First-principles data

DFT-r2SCAN predicts that ScTaNi₂Pt₄ intermetallic in Pmm2 has an occupation n_5d per Pt atom of 8.9 and a DOS-weighted average of E − E_F over occupied Pt 5d states of -3.78 eV.
DFT-r2SCAN predicts that the vanadium gallium carbide V₁₀Ga₆C in P3̄1m has an occupation n_2p per C atom of 3.3 and a DOS-weighted average of E − E_F over occupied C 2p states of -4.08 eV.